* HfW2N3 (P2_1/m): DFT (PBEsol) bulk modulus 332 GPa
* C6H10Cl4N4Sn (P-1), at p = 1 GPa: DFT-LDA calculated band gap 1.5 eV
* VZn3 (P6_3/mmc): SevenNet-0 (machine-learned potential) (remark: without LO-TO splitting) highest zone-center phonon 195 cm⁻¹
* Sc4As2Se3 (C2/m), +1.5% axial strain in the [010] direction: HSE06 hybrid DFT lattice constant a 12.79 Å, lattice constant b 3.952 Å, lattice constant c 9.645 Å, density 4.476 g/cm³, mean distance to the nearest neighbour 2.633 Å, shortest distance from As to its first shell of neighbours 2.547 Å
* Cs2TeO2F4 (I4/mmm): r2SCAN meta-GGA (remark: doubtful: two programs disagree under PBEsol) volume 22 Å³ per atom
* MnFeSn2 (P4/mmm): PBEsol+DMFT (remark: not the ground state) largest lasting moment of a d shell in the paramagnet 1.974 μB, largest instantaneous moment of a d shell 2.648 μB, mass enhancement of the quasiparticles 3.148
* AuCu2GaS4 (I-42m), +2% biaxial strain in the (001) plane, other dimensions held: HSE06 hybrid DFT calculated band gap 0.0 eV
* NaGaAsH (P6_3mc): SevenNet-l3i5 (machine-learned potential) (remark: without LO-TO splitting) highest zone-center phonon 1308 cm⁻¹